Calculations on MgAl<sub>2</sub>SnO<sub>6</sub> (P-3m1, no. 164) (at 6 GPa) with rev-vdW-DF2 yield an onset of strong absorption (10 per μm) of 4.810 eV, a reflectance at 589 nm of 9.532 %, a refractive index at 589 nm of 1.871, an extinction coefficient at 589 nm of 0.172, a refractive index at 193 nm of 2.101 and an extinction coefficient at 193 nm of 0.323.
With ωB97X, we obtain for CaAgSb (Pnma, no. 62) (ε<sub>biax</sub> = +1% in the (001) plane) an onset of strong absorption (10 per μm) of 5.297 eV, a reflectance at 589 nm of 20.39 %, a refractive index at 589 nm of 2.647, an extinction coefficient at 589 nm of 0.000, a refractive index at 193 nm of 4.310 and an extinction coefficient at 193 nm of 1.679.
With OFR2, we obtain for GaGeP (P3m1, no. 156) an onset of strong absorption (10 per μm) of 2.112 eV, a reflectance at 589 nm of 41.92 %, a refractive index at 589 nm of 4.627, an extinction coefficient at 589 nm of 0.449, a refractive index at 193 nm of 1.093 and an extinction coefficient at 193 nm of 2.703.
Calculations on SrSbAsO<sub>6</sub> (P-31m, no. 162) with r2SCAN yield an onset of strong absorption (10 per μm) of 4.406 eV, a reflectance at 589 nm of 9.314 %, a refractive index at 589 nm of 1.879, an extinction coefficient at 589 nm of 0.000, a refractive index at 193 nm of 1.898 and an extinction coefficient at 193 nm of 0.353.
With mTASK, we obtain for In<sub>2</sub>AlBP<sub>4</sub> (Amm2, no. 38) an onset of strong absorption (10 per μm) of 2.991 eV, a reflectance at 589 nm of 25.97 %, a refractive index at 589 nm of 3.071, an extinction coefficient at 589 nm of 0.137, a refractive index at 193 nm of 2.476 and an extinction coefficient at 193 nm of 2.587.
With r2SCAN, we obtain for InAl<sub>3</sub>As<sub>3</sub>P (Amm2, no. 38) (+3% [100]/[001] shear strain) an onset of strong absorption (10 per μm) of 2.825 eV, a reflectance at 589 nm of 29.96 %, a refractive index at 589 nm of 3.418, an extinction coefficient at 589 nm of 0.063, a refractive index at 193 nm of 1.461 and an extinction coefficient at 193 nm of 2.661.
Calculations on Hg<sub>4</sub>Se<sub>3</sub>S (P-1, no. 2) with r²SCAN+D4 yield an onset of strong absorption (10 per μm) of 2.586 eV, a refractive index at 589 nm of 3.425, an extinction coefficient at 589 nm of 0.183, a refractive index at 193 nm of 1.156 and an extinction coefficient at 193 nm of 1.947.
With r2SCAN, we obtain for Rb<sub>3</sub>CoH<sub>6</sub> (Fm-3m, no. 225) (ε<sub>biax</sub> = +1.2% in the (111) plane) an onset of strong absorption (10 per μm) of 4.364 eV, a reflectance at 589 nm of 10.08 %, a refractive index at 589 nm of 1.930, an extinction coefficient at 589 nm of 0.000, a refractive index at 193 nm of 1.353 and an extinction coefficient at 193 nm of 0.808.
With GW (G0W0@HSE06), we obtain for AuNCO (Pm) (on the lattice of AgNCO) an onset of strong absorption (10 per μm) of 1.999 eV, a reflectance at 589 nm of 31.33 %, a refractive index at 589 nm of 3.396, an extinction coefficient at 589 nm of 0.676, a refractive index at 193 nm of 2.225 and an extinction coefficient at 193 nm of 1.942.
With r2SCAN, we obtain for CaBiSe<sub>2</sub>F (P4/nmm, no. 129) an onset of strong absorption (10 per μm) of 1.202 eV, a reflectance at 589 nm of 49.76 %, a refractive index at 589 nm of 3.218, an extinction coefficient at 589 nm of 2.798, a refractive index at 193 nm of 1.514 and an extinction coefficient at 193 nm of 1.776.
With HSE06, we obtain for LaYbH<sub>2</sub>O<sub>4</sub> (Pm, no. 6) (ε<sub>biax</sub> = -2.4% in the (100) plane) an onset of strong absorption (10 per μm) of 6.639 eV, a reflectance at 589 nm of 8.657 %, a refractive index at 589 nm of 1.834, an extinction coefficient at 589 nm of 0.000, a refractive index at 193 nm of 2.249 and an extinction coefficient at 193 nm of 0.078.
Calculations on ScIn<sub>6</sub>GaN<sub>8</sub> (P3m1, no. 156) with HSE06 yield an onset of strong absorption (10 per μm) of 2.753 eV, a reflectance at 589 nm of 20.19 %, a refractive index at 589 nm of 2.582, an extinction coefficient at 589 nm of 0.331, a refractive index at 193 nm of 2.392 and an extinction coefficient at 193 nm of 1.426.
Calculations on Au<sub>2</sub>GaAsSe<sub>4</sub> (I-4, no. 82) with AM05 yield an onset of strong absorption (10 per μm) of 1.011 eV, a reflectance at 589 nm of 41.08 %, a refractive index at 589 nm of 2.868, an extinction coefficient at 589 nm of 2.124, a refractive index at 193 nm of 1.858 and an extinction coefficient at 193 nm of 2.010.
Calculations on HfZrSnS<sub>3</sub>Se<sub>3</sub> (Cm, no. 8) with rev-vdW-DF2 yield an onset of strong absorption (10 per μm) of 1.316 eV, a reflectance at 589 nm of 39.45 %, a refractive index at 589 nm of 3.479, a refractive index at 193 nm of 1.736 and an extinction coefficient at 193 nm of 2.240.
With r2SCAN, we obtain for Ag<sub>2</sub>CdSnTe<sub>4</sub> (I-42m, no. 121) an onset of strong absorption (10 per μm) of 1.149 eV, a reflectance at 589 nm of 25.65 %, a refractive index at 589 nm of 2.851, an extinction coefficient at 589 nm of 0.713, a refractive index at 193 nm of 1.518 and an extinction coefficient at 193 nm of 2.098.
Calculations on AuRhGeS4 (Imma) with HSE06 yield an onset of strong absorption (10 per μm) of 1.855 eV, a reflectance at 589 nm of 40.50 %, a refractive index at 589 nm of 4.260, an extinction coefficient at 589 nm of 0.985, a refractive index at 193 nm of 2.060 and an extinction coefficient at 193 nm of 1.666.
Calculations on Mg2CuGaSe4 (I-4) (at 4 GPa) with HSE06 yield an onset of strong absorption (10 per μm) of 3.548 eV, a reflectance at 589 nm of 17.69 %, a refractive index at 589 nm of 2.452, an extinction coefficient at 589 nm of 0.000, a refractive index at 193 nm of 2.546 and an extinction coefficient at 193 nm of 1.278.
With r²SCAN-L, we obtain for cubic antiperovskite Ca3GeO (Pm-3m) (at 1 GPa) an onset of strong absorption (10 per μm) of 1.030 eV, a reflectance at 589 nm of 35.16 %, a refractive index at 589 nm of 3.317, an extinction coefficient at 589 nm of 1.351, a refractive index at 193 nm of 1.228 and an extinction coefficient at 193 nm of 1.510.
With PBEsol, we obtain for Zn<sub>2</sub>Cd<sub>2</sub>SSe<sub>3</sub> (P-42<sub>1</sub>m, no. 113) (fixed Mg<sub>2</sub>Zn<sub>2</sub>SSe<sub>3</sub> cell) an onset of strong absorption (10 per μm) of 2.685 eV, a reflectance at 589 nm of 23.92 %, a refractive index at 589 nm of 2.888, an extinction coefficient at 589 nm of 0.261, a refractive index at 193 nm of 1.945 and an extinction coefficient at 193 nm of 2.005.
With PBEsol, we obtain for Lu3FeO6 (Cmc21) (on the lattice of La3FeO6) (remark: doubtful: a control may not isolate what it is meant to, or may not be quite as described) an onset of strong absorption (10 per μm) of 2.835 eV.
With SCAN, we obtain for RbMgBiCl6 (P312) (at 4.5 GPa) an onset of strong absorption (10 per μm) of 4.366 eV, a reflectance at 589 nm of 11.20 %, a refractive index at 589 nm of 2.006, an extinction coefficient at 589 nm of 0.000, a refractive index at 193 nm of 1.212 and an extinction coefficient at 193 nm of 0.998.
With MS1, we obtain for Al<sub>6</sub>NP<sub>4</sub>As (P3m1, no. 156) (at 2 GPa) an onset of strong absorption (10 per μm) of 3.873 eV, a reflectance at 589 nm of 23.82 %, a refractive index at 589 nm of 2.904, an extinction coefficient at 589 nm of 0.083, a refractive index at 193 nm of 2.044 and an extinction coefficient at 193 nm of 2.700.
With r²SCANh, we obtain for lithium pertechnetate (Cmcm, no. 63) (fixed LiMnO<sub>4</sub> cell) an onset of strong absorption (10 per μm) of 4.607 eV, a reflectance at 589 nm of 14.01 %, a refractive index at 589 nm of 2.197, an extinction coefficient at 589 nm of 0.000, a refractive index at 193 nm of 1.395 and an extinction coefficient at 193 nm of 0.891.
With r2SCAN, we obtain for GaNaTe₂ (P4̄m2) (biaxial ε_∥ = -0.5%, (001) plane) an onset of strong absorption (10 per μm) of 2.624 eV, a reflectance at 589 nm of 22.37 %, a refractive index at 589 nm of 2.790, an extinction coefficient at 589 nm of 0.115, a refractive index at 193 nm of 1.756 and an extinction coefficient at 193 nm of 2.141.
With HSE06, we obtain for Pb<sub>3</sub>GeSe<sub>4</sub> (I4/mmm, no. 139) an onset of strong absorption (10 per μm) of 1.455 eV, a reflectance at 589 nm of 52.91 %, a refractive index at 589 nm of 5.646, an extinction coefficient at 589 nm of 1.946, a refractive index at 193 nm of 0.783 and an extinction coefficient at 193 nm of 1.532.
With r2SCAN, we obtain for ZnN<sub>6</sub> (C2, no. 5) an onset of strong absorption (10 per μm) of 4.313 eV, a reflectance at 589 nm of 11.47 %, a refractive index at 589 nm of 2.024, an extinction coefficient at 589 nm of 0.000, a refractive index at 193 nm of 1.451 and an extinction coefficient at 193 nm of 2.257.
Calculations on MgGeAs2 (I-42d) with M06-2X yield an onset of strong absorption (10 per μm) of 4.461 eV, a reflectance at 589 nm of 21.09 %, a refractive index at 589 nm of 2.698, an extinction coefficient at 589 nm of 0.000, a refractive index at 193 nm of 3.304 and an extinction coefficient at 193 nm of 1.858.
With PBEsol, we obtain for CuPN2 (I-42d) (+2.4% biaxial strain in the (001) plane) an onset of strong absorption (10 per μm) of 2.987 eV, a reflectance at 589 nm of 23.16 %, a refractive index at 589 nm of 2.855, an extinction coefficient at 589 nm of 0.029, a refractive index at 193 nm of 2.461 and an extinction coefficient at 193 nm of 0.810.
Experimentally, unstrained WSe2 (P63/mmc) has a refractive index of 4.5. Calculations on 2H-tungsten diselenide (+1.12% [1-100]/[11-20] shear strain) with HSE06 yield an onset of strong absorption (10 per μm) of 2.199 eV, a reflectance at 589 nm of 38.08 %, a refractive index at 589 nm of 4.208, an extinction coefficient at 589 nm of 0.246, a refractive index at 193 nm of 2.451 and an extinction coefficient at 193 nm of 2.720.
Calculations on PbGe<sub>3</sub>Te<sub>4</sub> (R3m, no. 160) (at 3 GPa) with HSE06 yield an onset of strong absorption (10 per μm) of 1.260 eV, a reflectance at 589 nm of 62.01 %, a refractive index at 589 nm of 5.308, an extinction coefficient at 589 nm of 4.013, a refractive index at 193 nm of 1.505 and an extinction coefficient at 193 nm of 2.143.
Calculations on Ca<sub>3</sub>Ga<sub>3</sub>Sn<sub>2</sub>VO<sub>14</sub> (P321, no. 150) with r2SCAN yield an onset of strong absorption (10 per μm) of 2.591 eV, a reflectance at 589 nm of 16.95 %, a refractive index at 589 nm of 2.397, a refractive index at 193 nm of 1.849 and an extinction coefficient at 193 nm of 0.703.
With r2SCAN, we obtain for wurtzite-derived Mg<sub>2</sub>PN<sub>3</sub> (ε_[001] = +1.5%, uniaxial) an onset of strong absorption (10 per μm) of 5.666 eV, a reflectance at 589 nm of 11.53 %, a refractive index at 589 nm of 2.028, an extinction coefficient at 589 nm of 0.000, a refractive index at 193 nm of 2.727 and an extinction coefficient at 193 nm of 0.507.